{"compound": "Al₂NbTi", "space_group": "Amm2", "method": "DFT (PBEsol)", "density of states within about 0.4 eV of the Fermi energy [states/eV per atom]": 0.674}
{"compound": "WTaAl4", "space_group": "Imma", "method": "DFT-LDA", "density of states within about 0.4 eV of the Fermi energy [states/eV per atom]": 0.565}